InAlP2(P-4m2):Ge_P 6.25%, 1.4×10²¹ cm⁻³, ordered alloy, periodic array of neutral dopants, at the undoped r2SCAN lattice, no spin-orbit coupling by TASK on r2SCAN geometries (remark: not checked against measurements; its carriers are neither clearly free nor bound) => shift of the conduction band edge on doping (aligned at the host's cores) 0.047 eV, spectral weight kept by the conduction band edge 99 %, share of the conduction band edge on Ge 1.6 %, spin splitting of the conduction band edge (minority minus majority) 0.022 eV
R3m-phase InGaZnO4 doped on the Zn site at P/(P + Zn) = 11.1 at.% (1.4×10²¹ P atoms/cm³), crystal with Ga and Zn in separate layers, periodic array of neutral dopants, at the undoped r2SCAN lattice, site symmetry m, no spin-orbit coupling by HSE06 on r2SCAN geometries (remark: not checked against measurements; the host is distorted throughout the cell; another form is close in energy, and other methods may prefer it) => shift of the conduction band edge on doping (aligned at the host's cores) 0.107 eV, spectral weight kept by the conduction band edge 74 %, share of the conduction band edge on P 7.8 %